Simulation summary

3C-SiC in F-43m, Al_Si center, most stable configuration of each charge state by HSE06 (remark: not checked against measurements) -> transition level above valence band (0/-1) 0.21 eV, pressure coefficient of the transition level's height above the valence band (0/-1) 1 meV/GPa, pressure coefficient of the transition level's depth below the conduction band (0/-1) -3 meV/GPa; vs lab value: SiC (3C, F-43m): defect level above the valence band = 0.26 eV (for Al, 300 K, acceptor)